LAK on r2SCAN geometries run on amorphous InGaZnO4 (cooled at 3 K/ps), O atom (bonded to 1 In, 1 Ga and 1 Zn; 3.03 Å from the defect) at an O vacancy holding two H (charge +2; as one H on metal and a hydroxyl; the missing O was bonded to 1 In, 1 Ga and 2 Zn; nearest metals Ga at 1.9 Å, Zn at 2.1 Å, Zn at 2.5 Å, In at 2.6 Å and Ga at 3.5 Å) (remark: such values missed their lab check; a learned potential made the glass; includes a lasting rearrangement of the glass) finished: ¹⁷O C_Q = 5.30 MHz